Calculated properties

According to r2SCAN+rVV10, a single Ru adatom on Cu(111) with Mg in a quarter of its top layer (remark: not checked against measurements; functionals disagree on its spin; the added element's arrangement is assumed) has an adatom migration barrier for hopping in the most favorable direction of 0.794 eV and an adatom–substrate atom exchange barrier of 0.877 eV.
At the PBEsol level, a single Co adatom on Mo(110) with W in a quarter of its top layer (remark: not checked against measurements; functionals disagree on its spin; the added element's arrangement is assumed) shows an adatom migration barrier for hopping in the most favorable direction of 0.646 eV.
At the RPBE level, an isolated Ir adatom on Co(0001) (remark: the same calculation in r2SCAN+rVV10 missed its lab check on barriers) shows an adatom migration barrier for hopping in the most favorable direction of 0.149 eV.
According to PBEsol, a single Ru adatom on W(110) with Cr in a quarter of its top layer (remark: not checked against measurements; the added element's arrangement is assumed) has an adatom migration barrier for hopping in the most favorable direction of 1.140 eV.
According to PBEsol, a single Cu adatom on Ru(0001) with W in a quarter of its top layer (remark: not checked against measurements; the added element's arrangement is assumed) has an adatom migration barrier for hopping in the most favorable direction of 0.163 eV.
At the r2SCAN+rVV10 level, a single Mo adatom on Ta(110) with Si in a quarter of its top layer (remark: not checked against measurements; the added element's arrangement is assumed) shows an adatom migration barrier for hopping in the most favorable direction of 1.802 eV.
According to r2SCAN+rVV10, an isolated W adatom on Ir(111) under 3% biaxial compressive strain (remark: not checked against measurements) has an adatom migration barrier for hopping in the most favorable direction of 0.574 eV.
According to rev-vdW-DF2, one Ag atom adsorbed on Si(111) with each topmost Si atom capped by a single H (remark: the same calculation in r2SCAN+rVV10 missed its lab check on barriers) has an adatom migration barrier for hopping in the most favorable direction of 0.078 eV.